Computed values

C6H8N10 in P21/c by DD-r²SCANH -> DD-r2SCANH minimum direct gap minus fundamental gap 0.13 eV
Al2CS in R-3m by DD-r²SCANH -> DD-r2SCANH minimum direct gap minus fundamental gap 0.68 eV
Sr6Y2Ga4O15 in P2/c by DD-r²SCANH with spin-orbit coupling -> DD-r2SCANH minimum direct gap minus fundamental gap 0.00 eV
Hg2ZnS3 in Cmc21 by DD-r²SCANH with spin-orbit coupling -> DD-r2SCANH minimum direct gap minus fundamental gap 0.00 eV
ecandrewsite (ZnTiO3) by DD-r²SCANH with spin-orbit coupling -> DD-r2SCANH minimum direct gap minus fundamental gap 0.02 eV
orthorhombic MgSiN2 in Pna21 by DD-r²SCANH -> DD-r2SCANH minimum direct gap minus fundamental gap 0.45 eV
Cu2MgSiSe2S2 in C2 by DD-r²SCANH with spin-orbit coupling -> DD-r2SCANH minimum direct gap minus fundamental gap 0.00 eV
Cs2SnO2 in P-1 by DD-r²SCANH with spin-orbit coupling -> DD-r2SCANH minimum direct gap minus fundamental gap 0.00 eV
AlSiP3 in Pnma by DD-r²SCANH -> DD-r2SCANH minimum direct gap minus fundamental gap 1.02 eV
C4S2F12 in P21/c by DD-r²SCANH -> DD-r2SCANH minimum direct gap minus fundamental gap 0.00 eV
POBr3 in Pnma by DD-r²SCANH with spin-orbit coupling -> DD-r2SCANH minimum direct gap minus fundamental gap 0.02 eV